{"formula": "In2Ga3P2Sb3", "sg": "Imm2", "xc": "DFT-HSE06", "remark": "doubtful: it includes the strain energy of another functional's geometry", "excess enthalpy over a mechanical mixture of Imm2 In5P2Sb3 and Imm2 Ga5P2Sb3 [meV/atom]": -6.365}